PET-OMat-S (machine-learned potential) predicts that zinc-site cobalt in AgZn2Ga in P4/mmm (sublattice concentration 1/16) has a substitution energy E_sub of 0.13 eV.
PBEsol gives a (010) slab of Sc3FeC4 in Immm (4.3 Å thick film) a surface energy γ of 2.55 J m⁻².
HSE06 predicts that Ti3Pd5 in P4/mmm has a N(E) within ~0.4 eV of EF of 0.476 states/eV per atom.
r2SCAN gives CoPt2Ni3 in P3m1 a total magnetic moment per atom of 0.81 μB/atom.
LDA predicts that the (101) surface of Pt4Cu in I4/m (9.8 Å film) has a N(E) within ~0.2 eV of EF of 1.483 states/eV per atom.
PBEsol gives gallium-site silicon (site 1 of 3) in Sr2Cu3Ga4Ge in P-4m2 (with 6.25% silicon) a N(E) within ~0.4 eV of EF of 0.377 states/eV per atom.
r2SCAN+SOC gives the (010) surface of La8Al2Ge in C2/m (7.8 Å film) (remark: doubtful: it includes the strain energy of another functional's geometry) a surface energy γ of 0.84 J m⁻².
HISS predicts that a (0001) slab of Ca3Mg4Y2 in P-3m1 (10.2 Å thick film) has a vacuum work function of 2.70 eV.
rVV10 gives a neutral Cu vacancy (site 1 of 2) in NiCu2Al in I-4m2 (32-atom cell) a N(E) within ~0.4 eV of EF of 0.411 states/eV per atom.
r2SCAN+SOC gives a neutral gold-site vacancy (next to 1 Co, 1 Cu and 6 Sn) in CoAu2Cu3Sn6 in P3m1 (36-atom host supercell) a N(E) within ~0.4 eV of EF of 0.431 states/eV per atom.
HSEsol predicts that a (10-10) slab of Sc3PtGa5 in P-62m (5.7 Å thick film) has a N(E) within ~0.2 eV of EF of 0.727 states/eV per atom.
PBEsol gives GdFeSi in P4/nmm a total magnetic moment per atom of 2.45 μB/atom. When GdFeSi (P4/nmm) is measured, the saturation moment per atom is 2.37 μB (PbFCl type).
r2SCAN+D3(BJ)-ATM gives a (010) slab of Ti3VC2N2 in Cm (7.4 Å thick film) a N(E) within ~0.2 eV of EF of 0.439 states/eV per atom.
HSE06 predicts that a (110) slab of MgBeSe2 in I-42d (6.0 Å thick film) has a theoretical smallest valence-to-conduction band gap at the same k-point of 3.373 eV.
PET-OMat-S (machine-learned potential) predicts that Fe4Pt5Ni in P4/mmm has a modulus of rigidity (Hill average) of 133.5 GPa, an E_Hill of 340.9 GPa, a C11 of 492.8 GPa, a C12 of 116.4 GPa, a C13 of 187.7 GPa and a C33 of 331.0 GPa.
PET-OMAD-S (machine-learned potential) gives NbPd3Zn2 in P4/mmm a C44 of 97.34 GPa, a Poisson's ratio (Voigt–Reuss–Hill average) of 0.324, a speed of sound (longitudinal, polycrystalline) of 4.951 km/s, a speed of sound (shear waves, polycrystal) of 2.526 km/s and an elastic Debye temperature θD of 346.3 K.